Hf2Zr3SiCN3 (Imm2); PET-MAD-S 1.6 (machine-learned potential); E_f: -1.38 eV atom⁻¹
InN2Y (P4/mmm), (110) facet, film 4.8 angstroms in thickness; LDA; calculated band gap: 0.00 eV
LuNbO4 (P2/c); PBE; E_f: -3.22 eV atom⁻¹
IrPtSi2 (Pmn21), (100) surface, 7.1 Å film; PET-MAD-S 1.6 (machine-learned potential); specific surface energy: 1.92 J/m^2